Computed values

LuSbBr₆ (C2) by PBEsol+D3(BJ) → hole mass (harmonic mean over directions) 1.148 m_e